{"formula": "Mg2ZrN2", "sg": "P-3m1", "xc": "r2SCAN+rVV10", "reflectance (450 nm) [%]": 16, "reflectance (550 nm) [%]": 40, "reflectance (633 nm) [%]": 52, "reflectance (650 nm) [%]": 53}
{"formula": "Rb3Ce2USe6", "sg": "C2/m", "xc": "r2SCAN+rVV10", "mean Bader charge (Rb) [e]": 0.79, "mean Bader charge (Ce) [e]": 1.81, "mean Bader charge (U) [e]": 1.86, "mean Bader charge (Se) [e]": -1.31}
{"formula": "Cs2F6KSc", "sg": "Fm-3m, no. 225", "xc": "r2SCAN meta-GGA", "nearest neighbours (Sc–F) [Å]": 2.02, "nearest neighbours (K–F) [Å]": 2.57, "nearest neighbours (Cs–F) [Å]": 3.26}
{"formula": "Rb4AuBrCl2", "sg": "I4/mmm", "xc": "r2SCAN+rVV10", "electron density of states mass [m_e]": 3.4, "effective density of conduction states at 300 K [per cm³]": 1.6e+20, "distance to the next conduction band [eV]": 0.35, "hole mass [m_e]": 1.7, "hole density of states mass [m_e]": 3.0, "effective density of valence states at 300 K [per cm³]": 1.3e+20}
{"formula": "AsSr", "sg": "Immm, no. 71", "xc": "r2SCAN+rVV10", "quadrupole coupling size (As) [MHz]": 234, "highest NQR line (As) [MHz]": 117}
{"formula": "C16H15N3O4", "sg": "P-1, no. 2", "xc": "HSE06 hybrid DFT", "calculated least direct gap [eV]": 3.28, "calculated band gap with spin-orbit coupling [eV]": 3.26}
{"formula": "Mg4Pd3Rh", "sg": "R-3m, no. 166", "xc": "r2SCAN meta-GGA", "reflectance (450 nm) [%]": 57, "reflectance (550 nm) [%]": 59, "reflectance (633 nm) [%]": 62, "reflectance (650 nm) [%]": 63}
{"formula": "Cl3MnO", "sg": "P42/mnm, no. 136", "xc": "r2SCAN+U+rVV10", "net moment [μB/atom]": 0.40}